First-principles data

formula & space group & method & intrinsic conductivity per unit relaxation time (σ/τ) at T = 900 K [×10¹⁸ per Ω m s] \\
\hline
AsGe$_2$P$_3$Zn$_2$ & C2 & r²SCAN + spin-orbit coupling & 0.0037 \\